Simulation summary

* InP (indium monophosphide) (space group F-43m), ordered alloy with Y substituting for 1 of 8 In atoms, neutral In7YP8 supercell, space group F-43m, uniaxial tension along [111], all other stress components relaxed: r2SCAN meta-GGA volume strain εV in tension at ε = 1% 0.4 %, volume strain εV in tension at ε = 2.5% 1.2 %, volume strain εV in tension at ε = 5% 2.4 %, volume strain εV in tension at ε = 7.5% 3.7 %, volume strain εV in tension at ε = 10% 5.2 %, volume strain εV in tension at ε = 12.5% 6.8 %
* BeSe (beryllium selenide) (space group F-43m), (111)[11-2] shear loading, all other σij = 0: r2SCAN meta-GGA ΔV/V0 at shear strain γ = 21% -0.4 %, ΔV/V0 at shear strain γ = 24.5% -0.7 %, ΔV/V0 at shear strain γ = 28% -0.9 %, ΔV/V0 at shear strain γ = 31.5% -1.2 %, ΔV/V0 at shear strain γ = 35% -1.6 %, ΔV/V0 at shear strain γ = 38.5% -1.9 %
* TiO2 (titanium(IV) oxide) (space group I4_1/amd), anatase, (010)[100] shear, remaining stresses relaxed to zero: r2SCAN meta-GGA (remark: past the first instability in r2SCAN) ΔV/V0 at shear strain γ = 38.5% 1.1 %, ΔV/V0 at shear strain γ = 42% 2.0 %
* Pd (space group Fm-3m), in shear on (111) along [-1-12], other stresses relaxed: r2SCAN meta-GGA (remark: a lower, probably false magnetic state was set aside; past the first instability in r2SCAN) ΔV/V0 at shear strain γ = 10.5% 0.4 %, ΔV/V0 at shear strain γ = 14% 0.8 %, ΔV/V0 at shear strain γ = 17.5% 1.3 %, ΔV/V0 at shear strain γ = 21% 1.9 %, ΔV/V0 at shear strain γ = 21.9% 2.1 %, ΔV/V0 at shear strain γ = 22.8% 2.2 %
* CdSe (cadmium(II) selenide) (space group F-43m), [100] tensile deformation with full transverse and shear relaxation: r2SCAN meta-GGA (remark: past the first instability in r2SCAN) volume strain εV in tension at ε = 42.5% 11.0 %, volume strain εV in tension at ε = 45% 11.8 %, volume strain εV in tension at ε = 47.5% 11.7 %, volume strain εV in tension at ε = 50% 11.3 %, volume strain εV in tension at ε = 52.5% 8.1 %
* TaAl3 (tantalum trialuminide) (space group I4/mmm), D0₂₂ structure, equibiaxial tension in (100), normal direction relaxed: r2SCAN meta-GGA (remark: past the first instability in r2SCAN) change in volume when biaxially strained by 9% 11.2 %, change in volume when biaxially strained by 10% 11.9 %, change in volume when biaxially strained by 11% 12.1 %, change in volume when biaxially strained by 12% 10.7 %
* AlP (aluminum monophosphide) (space group F-43m), (111)[11-2] shear loading, all other σij = 0: r2SCAN meta-GGA ΔV/V0 at shear strain γ = 21% -1.6 %, ΔV/V0 at shear strain γ = 24.5% -2.3 %, ΔV/V0 at shear strain γ = 28% -3.0 %, ΔV/V0 at shear strain γ = 31.5% -3.8 %, ΔV/V0 at shear strain γ = 35% -4.7 %, ΔV/V0 at shear strain γ = 38.5% -5.8 %
* Ge (germanium) (space group Fd-3m), ordered alloy with Ti substituting for 1 of 16 Ge atoms, cell formula Ge15Ti, SG F-43m, charge 0, shear plane (111), shear direction [11-2], other σij = 0: r2SCAN meta-GGA ΔV/V0 at shear strain γ = 1.4% 0.0 %, ΔV/V0 at shear strain γ = 3.5% 0.0 %, ΔV/V0 at shear strain γ = 7% -0.1 %, ΔV/V0 at shear strain γ = 10.5% -0.2 %, ΔV/V0 at shear strain γ = 14% -0.4 %, ΔV/V0 at shear strain γ = 17.5% -0.6 %
* Pd2Si (dipalladium silicide) (space group P-62m), Fe2P prototype, [2-1-10] tensile loading, all other stresses zero: r2SCAN meta-GGA volume strain εV in tension at ε = 13.8% 2.7 %, volume strain εV in tension at ε = 14.3% 2.7 %, volume strain εV in tension at ε = 15% 2.7 %, volume strain εV in tension at ε = 17.5% 2.6 %
* IrSi (iridium monosilicide) (space group Pnma), MnP-type phase, cell edges b < a < c, stretched along [100] with zero transverse and shear stresses: r2SCAN meta-GGA volume strain εV in tension at ε = 1% 0.3 %, volume strain εV in tension at ε = 2.5% 0.9 %, volume strain εV in tension at ε = 3.8% 1.3 %, volume strain εV in tension at ε = 4.4% 1.5 %, volume strain εV in tension at ε = 5% 1.7 %, volume strain εV in tension at ε = 5.6% 1.9 %
* MoS2 (molybdenum(IV) sulfide) (space group P6_3/mmc), 2H polytype, pure shear stress on the (0001) plane in the [2-1-10] direction: r2SCAN+rVV10 ΔV/V0 at shear strain γ = 1.4% 0.0 %, ΔV/V0 at shear strain γ = 3.5% 0.3 %, ΔV/V0 at shear strain γ = 5.2% 0.5 %, ΔV/V0 at shear strain γ = 6.1% 0.7 %, ΔV/V0 at shear strain γ = 7% 1.0 %, ΔV/V0 at shear strain γ = 7.9% 1.1 %
* ZrN (zirconium(III) nitride) (space group Fm-3m), constant hydrostatic P = 4 GPa, tension ∥ [111], other σij relaxed, σ and ε referenced to the state under P alone: r2SCAN meta-GGA (remark: past the first instability in r2SCAN) volume strain εV in tension at ε = 37.5% 25.0 %, volume strain εV in tension at ε = 40% 27.2 %, volume strain εV in tension at ε = 42.5% 29.0 %, volume strain εV in tension at ε = 45% 30.8 %, volume strain εV in tension at ε = 47.5% 31.8 %
* RhSi (space group P213), B20 structure, in tension along [111], other stresses relaxed: r2SCAN meta-GGA volume strain εV in tension at ε = 15% 6.2 %, volume strain εV in tension at ε = 17.5% 7.2 %, volume strain εV in tension at ε = 20% 7.7 %, volume strain εV in tension at ε = 22.5% 8.1 %, volume strain εV in tension at ε = 25% 8.4 %
* Mo3Al (space group Pm-3n), Cr3Si-type structure, in tension along [100], other stresses relaxed: r2SCAN meta-GGA volume strain εV in tension at ε = 15% 9.3 %, volume strain εV in tension at ε = 17.5% 10.9 %
* CoAl (cobalt monoaluminide) (space group Pm-3m), uniaxial tension along [111] superimposed on a constant hydrostatic tensile stress of 2 GPa, other stress components relaxed, stress and strain relative to the hydrostatic state: r2SCAN meta-GGA (remark: run without spin, though a magnetic state lies lower at the highest stress) volume strain εV in tension at ε = 1% 0.7 %, volume strain εV in tension at ε = 2.5% 1.6 %, volume strain εV in tension at ε = 5% 3.2 %, volume strain εV in tension at ε = 7.5% 4.8 %, volume strain εV in tension at ε = 10% 6.2 %, volume strain εV in tension at ε = 12.5% 7.7 %
* Al3Sc (scandium trialuminide) (space group Pm-3m), L1₂ structure, uniaxial deformation normal to (110) with the transverse lattice parameters held fixed: r2SCAN meta-GGA (remark: past the first instability in r2SCAN) volume strain εV in tension at ε = 42% 42.0 %
* FeAl (iron monoaluminide) (space group Pm-3m), [111] tensile deformation with full transverse and shear relaxation: r2SCAN meta-GGA (remark: a lower, probably false magnetic state was set aside; run without spin, though a magnetic state lies lower at the highest stress) volume strain εV in tension at ε = 1% 0.6 %, volume strain εV in tension at ε = 2.5% 1.6 %, volume strain εV in tension at ε = 5% 3.1 %, volume strain εV in tension at ε = 7.5% 4.6 %, volume strain εV in tension at ε = 10% 6.1 %, volume strain εV in tension at ε = 12.5% 7.4 %
* BAs (boron monoarsenide) (space group F-43m), biaxial tension, εxx = εyy, σzz = 0, z ⊥ (100): r2SCAN meta-GGA change in volume when biaxially strained by 0.8% 1.2 %, change in volume when biaxially strained by 2% 3.1 %, change in volume when biaxially strained by 4% 6.2 %, change in volume when biaxially strained by 6% 9.2 %, change in volume when biaxially strained by 8% 12.3 %, change in volume when biaxially strained by 10% 15.2 %
* TiAl3 (titanium trialuminide) (space group I4/mmm), D022 structure, [110] tensile loading, all other stress components relaxed to zero: r2SCAN meta-GGA (remark: run without spin, though a magnetic state lies lower at the highest stress) volume strain εV in tension at ε = 1% 0.8 %, volume strain εV in tension at ε = 2.5% 2.0 %, volume strain εV in tension at ε = 5% 3.9 %, volume strain εV in tension at ε = 7.5% 5.7 %, volume strain εV in tension at ε = 10% 7.5 %, volume strain εV in tension at ε = 12.5% 9.0 %
* Ti2AlC (space group P6_3/mmc), MAX phase, shear system (0001)[1-100], all other stress components held at zero: r2SCAN meta-GGA ΔV/V0 at shear strain γ = 1.4% 0.0 %, ΔV/V0 at shear strain γ = 3.5% 0.1 %, ΔV/V0 at shear strain γ = 7% 0.4 %, ΔV/V0 at shear strain γ = 8.8% 0.6 %, ΔV/V0 at shear strain γ = 10.5% 0.8 %, ΔV/V0 at shear strain γ = 11.5% 1.0 %
* NaCl (common salt) (space group Fm-3m), [100] tensile deformation with full transverse and shear relaxation: r2SCAN meta-GGA (remark: past the first instability in r2SCAN) volume strain εV in tension at ε = 14.4% 10.6 %, volume strain εV in tension at ε = 15% 11.0 %, volume strain εV in tension at ε = 15.6% 11.5 %, volume strain εV in tension at ε = 16.2% 12.0 %, volume strain εV in tension at ε = 17.5% 12.9 %, volume strain εV in tension at ε = 20% 15.0 %
* ZnTe (zinc telluride) (space group F-43m), (111)[-1-12] shear loading, all other σij = 0: r2SCAN meta-GGA ΔV/V0 at shear strain γ = 21% -0.3 %, ΔV/V0 at shear strain γ = 24.5% -0.3 %, ΔV/V0 at shear strain γ = 28% -0.2 %, ΔV/V0 at shear strain γ = 31.5% 0.3 %, ΔV/V0 at shear strain γ = 33.2% 0.8 %, ΔV/V0 at shear strain γ = 35% 2.0 %
* CdTe (cadmium(II) telluride) (space group F-43m), compressed along the [110] axis, cell otherwise free to relax: r2SCAN meta-GGA dilatation ΔV/V0 at an applied compressive strain of 0.8% -0.3 %, dilatation ΔV/V0 at an applied compressive strain of 2% -0.7 %, dilatation ΔV/V0 at an applied compressive strain of 4% -1.5 %, dilatation ΔV/V0 at an applied compressive strain of 6% -2.4 %, dilatation ΔV/V0 at an applied compressive strain of 8% -3.3 %, dilatation ΔV/V0 at an applied compressive strain of 10% -4.3 %
* PtAl2 (platinum dialuminide) (space group Fm-3m), fluorite type, uniaxial deformation normal to (111), transverse strains held at zero: r2SCAN meta-GGA volume strain εV in tension at ε = 18% 18.0 %, volume strain εV in tension at ε = 21% 21.0 %, volume strain εV in tension at ε = 24% 24.0 %